Within r2SCAN, NaCu(SO4)F (C2/c) is found to have an E_f of -1.69 eV atom⁻¹. Within r2SCAN+rVV10, rhombohedral thallium antimony telluride (R-3m, #166) is found to have an E_f of -0.24 eV atom⁻¹. Sc2GeS4 (Pnma) was studied in r2SCAN, where its E_f equals -1.58 eV atom⁻¹. Within r2SCAN, D019 Mn3Ga (P63/mmc) is found to have an E_f of -0.15 eV atom⁻¹. orthorhombic Ba2F2Se3Sn (Pnma, #62) was studied in r2SCAN+rVV10, where its E_f equals -2.43 eV atom⁻¹. NbVO4 (Cmm2) was studied in r2SCAN+U, where its E_f equals -2.80 eV atom⁻¹. Within r2SCAN, YbPdCu4 (F-43m) is found to have an E_f of -0.30 eV atom⁻¹. Within r2SCAN+U, orthorhombic Cl8CrLi5 (Cmmm, #65) is found to have an E_f of -1.88 eV atom⁻¹. tetragonal lithium carbodiimide (I4/mmm, #139) was studied in r2SCAN, where its E_f equals -0.77 eV atom⁻¹. Within r2SCAN, orthorhombic Ca3MgO4 (Cmmm, #65) is found to have an E_f of -3.07 eV atom⁻¹. orthorhombic sodium hydrogen cyanamide (Pbcm, #57) was studied in r2SCAN, where its E_f equals -0.35 eV atom⁻¹. Within r2SCAN+rVV10, tetragonal Ag2AsCuSe4 (I-4, #82) is found to have an E_f of -0.11 eV atom⁻¹.